orthorhombic CuGeLaY (No. 38); optB86b-vdW; DOS within ~0.2 eV of EF 0.945 states/eV per atom; average electron speed at the Fermi level 2.402 10⁵ m/s
Ba2CdO3 (C2/c), on the lattice of Ba2ZnO3; HSE06; calculated minimum direct band gap 3.747 eV